Q: What does transition-state theory on optB88-vdW//r2SCAN+rVV10 give for the reaction Hf(NMe2)4 → Hf(NMe2)3* + NMe2* (Hf(NMe2)4 = tetrakis(dimethylamido)hafnium) at a full inhibitor layer of hexanethiol (bound by HexSH → C6H13S* + ½ H2; 6.1 per nm²) on bare W(110) (1.48 nm² cell, gas at 10 Pa) (remark: not checked against measurements; from a constrained structure, not a true saddle; the final products' energy is unknown; the inhibitors move aside, over an unknown barrier; with estimated vibrations)?
A: The log10(net TOF / s⁻¹) at 150 °C, without competing reactions is -157.3, the log10(net TOF / s⁻¹) at 250 °C, without competing reactions is -128.6 and the log10(net TOF / s⁻¹) at 350 °C, without competing reactions is -109.1.

Task: estimate the B2GP-PLYP-D3(BJ)//ωB97X-D3(BJ) result for the gas-phase dissociative electron attachment e⁻ + MePO3H2 → CH3PO2OH⁻ + H (parent molecule: methylphosphonic acid) (remark: not checked against measurements).
Answer: reaction threshold energy from thermochemistry at 0 K 0.81 eV

Task: estimate the ωB97M-V/C-PCM//B3LYP-D4 with no outer waters result for the aqueous equilibrium [Ti(OH)4(H2O)2] + C2H6O2 ⇌ [Ti(C2H5O2)(OH)3] + 3 H2O (ligand, in any protonation state: ethylene glycol) (remark: not checked against measurements, and ωB97M-V/SMD's mean absolute error on binding constants is 8.1 log units).
Answer: log10(Keq) at T = 25 °C 5.1

Q: What does r2SCAN give for a Zn atom (bonded to 3 O; 3.27 Å from the defect) at an O vacancy (charge 0; the missing O was bonded to 1 Ga and 3 Zn; nearest metals Zn at 1.7 Å, Ga at 1.8 Å, Zn at 2.2 Å, Zn at 3.3 Å and Zn at 3.5 Å) in amorphous InGaZnO4 of low density (5.53 g/cm³) (remark: such values missed their lab check; a learned potential made the glass)?
A: The ⁶⁷Zn quadrupole coupling constant (C_Q) is 49.8 MHz and the η (EFG) is 0.56.

Q: What does RPBE on r2SCAN geometries give for an additional iridium atom in the amorphous W39Si23N38 matrix (relaxed from the largest voids, site-averaged) (remark: not checked against measurements; a learned potential made the glass; the glass settled further at some sites)?
A: The E_sol (ref. bulk Ir) is 0.46 eV.

Task: estimate the rev-vdW-DF2 on r2SCAN+rVV10 geometries result for one Y atom on free-standing monolayer 1H-WS2 with two neighbouring S vacancies in the upper face (remark: the same calculation in r2SCAN+rVV10 missed its lab check).
Answer: E_ads at the most favorable site, referenced to the isolated atom, positive for binding 5.31 eV, transition-state energy relative to the isolated atom, for passage through the sheet 0.38 eV, energy relative to an adatom on the pristine sheet at its deepest site -3.38 eV and saddle-point energy for permeation through the sheet, relative to an adatom on the pristine sheet 2.31 eV

Task: estimate the r2SCAN+rVV10 result for a SrTiO3-based perovskite alloy with 1 La on the Sr sublattice and 1 Al on the Ti sublattice per 4 formula units ((111) film, biaxial strain ε = -2%, minimum-energy configuration among those sampled, P1) (remark: not checked against measurements; for one orientation of the dopants).
Answer: average bond length dav of Sr 2.680 Å, minimum Sr bond distance d_min 2.553 Å, ECN of Sr 11.1, max. Sr displacement from ideal site 0.08 Å, average bond length dav of La 2.636 Å and minimum La bond distance d_min 2.508 Å

Q: What does rev-vdW-DF2 give for the reaction NH3* + F* → NH2* + HF* on Ir(211) (remark: this method missed its lab check; a lower minimum lies just before the saddle)?
A: The Ea relative to separately adsorbed reactants is 0.80 eV.

Task: estimate the r2SCAN result for an In atom (bonded to 5 O; 2.63 Å from the defect) at interstitial H (charge +1; as a hydroxyl; nearest metals In at 2.6 Å, In at 2.6 Å, In at 2.7 Å, Ga at 2.8 Å and In at 3.0 Å) in amorphous In-Ga-Zn oxide (In:Ga:Zn = 4:2:3) (remark: not checked against measurements; a learned potential made the glass; without the cell's charged background, about 0.2 eV higher per unit of positive charge; with the core hole its sign may differ).
Answer: In 1s XPS binding energy shift (initial-state approximation) referenced to the mean of all In sites in the defect-free film 0.01 eV and ΔEB(In 1s, initial state) with respect to the same site in the defect-free cell 0.33 eV

Task: estimate the G0W0@r2SCAN + r2SCAN+rVV10 relaxation energies result for C_Mo in rhombohedral molybdenum disulfide (remark: not converged with the cell's size; not checked against measurements).
Answer: trap level Et − Ev (0/-) 0.51 eV and trap level Et − Ev (-/2-) 1.09 eV

Q: What does optB88-vdW//rev-vdW-DF2 give for the reaction Ni(Me-amd)* → Ni* + Me-amd* on Al/Ni-terminated NiAl(110) (Me-amd: N,N'-dimethylacetamidinate) (remark: this method puts whole depositions too far uphill)?
A: The reaction energy at infinite separation of the adsorbed species is 0.21 eV.

Q: What does PBE0-D4//rev-vdW-DF2 give for solid Hf(C17H29)(C7H7) (C17H29 has SMILES CC(C)c1c[c-](C(C)C)c(C(C)C)c1C(C)C, C7H7 has SMILES C1=CC=C[CH-]C=C1) (molecular crystal, space group P21/c, Z = 4 in the primitive cell, hypothetical structure based on the Zr analogue) (remark: the same calculation in rev-vdW-DF2 missed its lab check on differences between like compounds)?
A: The electronic sublimation energy (no vibrational corrections) is 110.8 kJ mol⁻¹, the ΔH_sub(298 K) estimated as ΔE_static − 2RT is 105.8 kJ mol⁻¹ and the dispersion component (D4) of the static energy of sublimation is 126.7 kJ mol⁻¹.

Q: What does LDA give for Ca+Ta co-substituted rocksalt AlN (cation-site fractions: 8.33% Ca, 4.17% Ta) (cell and ions relaxed to zero stress, single Al42Ca4Ta2N48 SQS cell) (remark: not checked against measurements)?
A: The unit-cell parameter a is 4.110 Å.

Q: What does r2SCAN+rVV10 give for a free-standing (111) slab of polar orthorhombic (Pca21) Hf0.5Zr0.5O2 with 3 cation layers (polarization along c, alternating Hf and Zr planes, 1 F⁻ adsorbed on the positive surface and as many O replaced by F on the negative surface per 45 Å² cell) (remark: not checked against measurements)?
A: The effective coordination number (ECoN) of cation layer 1 from the positive polar face is 5.8, the effective coordination number (ECoN) of cation layer 2 from the positive polar face is 6.7 and the effective coordination number (ECoN) of cation layer 3 from the positive polar face is 5.9.

Q: What does harmonic transition-state theory on rev-vdW-DF2 give for the bond-breaking step that turns adsorbed HN(CH3)2 into adsorbed CH3NHCH2 plus hydrogen adatom on Al/Co-terminated CoAl(110) (remark: this method missed its lab check on barriers)?
A: The log₁₀ of the forward rate constant kf (s⁻¹) at 200 °C is 7.2, the log₁₀ of the forward rate constant kf (s⁻¹) at 300 °C is 8.2, the log₁₀ of the forward rate constant kf (s⁻¹) at 400 °C is 8.9, the log10(k_rev/s⁻¹) at 300 °C, per site at unit coverages is 3.7 and the log10 γ at 300 °C, γ = reaction probability per gas-surface collision is -0.4.

Task: estimate the RPBE ΔSCF on r2SCAN+rVV10 geometries result for a W atom (bonded to 6 F) of gaseous tungsten hexafluoride (WF6) (isolated molecule) (remark: its lab check passed, but lacked some of these elements; its calibration, in a metal, may not carry over; functionals disagree widely; less sure for a transition metal in a compound).
Answer: W 4f7/2 core-electron binding energy (CEBE) relative to vacuum after calibration to a single measured line 45.18 eV

Task: estimate the PBEsol + Landauer transport result for the fcc Ir(111) / one sheet of h-BN / fcc Ir(111) junction (listed from the bottom up, matched at 13:16:13 surface cells, strained by up to 1.2%, each crystal's close-packed rows turned from the last one's by 14° then 14°, the two leads twinned, taking the sheet's zigzag rows) (remark: the same calculation in r2SCAN missed its lab check on sharp joins of pure metals; an idealized interface).
Answer: RA product 5.09 fΩ m², mean electron reflectance 90.6 % and Landauer conductance divided by cross-sectional area 0.1780 ×10¹⁵ S/m²

Q: What does r2SCAN+rVV10 give for AlN (wurtzite), Sr content 8.33% and Si content 8.33% of cation sites (stress-free, Al40Sr4Si4N48 SQS supercell, one configuration, monodomain) (remark: not checked against measurements)?
A: The second-order elastic constant C11 is 336 GPa, the second-order elastic constant C12 is 128 GPa, the second-order elastic constant C13 is 109 GPa, the second-order elastic constant C33 is 339 GPa and the second-order elastic constant C44 is 99 GPa.

Task: estimate the r2SCAN result for niobium diboride in P6/mmm.
Answer: average Bader charge of Nb 1.42 e and average Bader charge of B -0.71 e

Q: What does ωB97X-D3(BJ) give for the abstraction reaction MoF5 + CH3 → MoF4 + CH3F in the gas phase?
A: The R_Mo–F (reacting bond in reactant 1) is 1.81 Å, the Mayer bond order (MBO) of the reactive Mo–F bond in the first reactant is 0.96 and the Hirshfeld charge of Mo in the first reactant is 1.08 e.

Task: estimate the harmonic transition-state theory on RPBE//rev-vdW-DF2 result for the reaction Ni(tmeda)* + O* → Ni(CH3N(CH3)CH2CHN(CH3)CH3)* + OH* on Ni(111) (tmeda: tetramethylethylenediamine).
Answer: log10(k_rev/s⁻¹) at 300 °C, per site at unit coverages 2.4

Task: estimate the optB88-vdW//rev-vdW-DF2 result for the surface reaction HCl_ad → Cl_ad + H_ad on Rh(111) in the presence of 6.0 preadsorbed I per nm² (cell cross-section 1.01 nm^2) (remark: the same calculation in rev-vdW-DF2 missed its lab check on clean surfaces' barriers).
Answer: transition-state energy relative to the adsorbed reactant 0.18 eV and Ea of the reverse step, with the products adsorbed apart as the reference 0.78 eV

Task: estimate the ωB97M-V//r2SCAN+rVV10 result for trifluoroacetylacetone (enol) adsorbed on α-cristobalite SiO2(101) with 2.4 OSiMe3 and 2.4 OH per nm² (coverage 0.61 per nm², reacted: C6H8O2F3 (with CH3 from the surface, on Si), 1 O-H bond opened and 1 O-H bond formed) (remark: not checked against measurements; one of several forms of this termination; other products may be lower).
Answer: reactive adsorption energy relative to the gas-phase molecule (negative = exothermic) -1.77 eV

Q: What does r2SCAN give for N at the Σ13 (31-40)[0001] symmetric tilt grain boundary in hcp Ru (A = 0.83 nm² per solute) (remark: this method missed its lab check)?
A: The minimum segregation energy over all sites, relative to an interstitial site in bulk Ru (negative if bound) is -1.52 eV.

Q: What does B3LYP-D4/C-PCM give for the second transition state in the aqueous cleavage of the Si-O bond of Si(NHSiH3)(OSiH3)(OH)-OSiH3 (a cluster model of silicon oxynitride) by HF (3 further explicit waters, etchant at 1 mol/L, associative path; at this point: H transfer)?
A: The Si-O bond distance (bond to the leaving group) is 1.662 Å and the magnitude of the imaginary frequency ν‡ is 438 1/cm.

Task: estimate the r2SCAN+rVV10 result for the reaction SiH4(g) → SiH3* + H* (dissociative adsorption) at the two atoms of one dimer (bare Ge and bare Ge) on clean Ge(001)-2x1 with its in-plane lattice constant changed by −1.5% (periodic surface cell, 2.48 nm²).
Answer: zero-point energy correction to the activation energy from the adsorbed state -0.05 eV, ZPE correction to the transition state energy, referenced to the separated reactants -0.02 eV, ZPE contribution to the adsorption energy of the precursor state before reaction 0.03 eV and zero-point vibrational energy (ZPVE) correction to the reaction energy of the product relative to the separated reactants 0.03 eV

Q: What does scalar-relativistic r2SCAN give for an isolated pair of neutral Fe and As atoms (lowest electronic state found, spin-unrestricted)?
A: The ⟨S²⟩ at 1.2 Å is 0.75, the ⟨S²⟩ at 1.3 Å is 0.77, the ⟨S²⟩ at 1.4 Å is 0.79, the ⟨S²⟩ at 1.5 Å is 0.82, the ⟨S²⟩ at 1.6 Å is 0.91 and the ⟨S²⟩ at 1.8 Å is 8.82.

Q: What does ωB97X-D3(BJ) give for gaseous ScCl2(NCO)⁺ (doublet, cation of: dichloro(isocyanato)scandium)?
A: The Sc–Cl distance (center to ligand) is 2.209 Å, the Sc–N interatomic distance is 2.197 Å, the angle Cl-Sc-Cl is 122 °, the θ_min(Cl–Sc–N) is 105 ° and the ∠(Cl–Sc–N)_max is 107 °.

Q: What does HSE06 + Boltzmann transport with a constant mean free path give for hcp cesium (structure optimized with r2SCAN) (remark: the same calculation in r2SCAN missed its lab check)?
A: The 295 K ordinary Hall coeff. (low field, B along a, − for electrons, + for holes) is -7.10 ×10⁻¹⁰ m³/C, the weak-field ordinary Hall constant at 295 K for a c-axis field (positive if hole-like) is -5.81 ×10⁻¹⁰ m³/C and the directionally averaged low-field Hall coefficient R0 at T = 295 K is -6.67 ×10⁻¹⁰ m³/C.

Task: estimate the r2SCAN result for Tl-doped β-Ga2O3 (C2/m, 8.33% of Ga sites substituted, 3.2×10²¹ cm⁻³) (neutral dopants periodically arranged on Cs sites with 6-fold oxygen coordination, undoped lattice constants from r2SCAN, SOC omitted) (remark: not checked against measurements).
Answer: root-mean-square matrix element for electron scattering by dopants, multiplied by the cell volume, at wavevector transfer 0.87 Å⁻¹ and 1.74 eV from the band edge 120 eV Å³

Q: What does CCSD(T)//ωB97X-D3(BJ) give for O atom loss from gaseous SOF2 to form SF2 (remark: not checked against measurements)?
A: The D_0 is 5.49 eV.

Q: What does r2SCAN give for an O atom (bonded to 1 Ga and 2 Zn; 3.16 Å from the defect) at interstitial H (charge -1; as a hydroxyl; nearest metals Zn at 2.5 Å, Zn at 2.6 Å, Ga at 2.9 Å, In at 3.4 Å and Ga at 3.5 Å) in amorphous InGaZnO_x (In/Ga/Zn molar ratio 1/1/2) (remark: not checked against measurements; a learned potential made the glass; metals trap two of the electrons, and in HSE06 such forms are almost never as stable as charge +1; without the cell's charged background, about 0.2 eV higher per unit of positive charge; with the core hole its sign may differ)?
A: The O 1s XPS binding energy shift (initial-state approximation) referenced to the mean of all O sites in the defect-free film is -0.42 eV and the ΔEB(O 1s, initial state) with respect to the same site in the defect-free cell is 0.08 eV.